Computed values

ScS2 (space group C2/m)
functional: r²SCAN
atomic volume: 19.7 Å³ per atom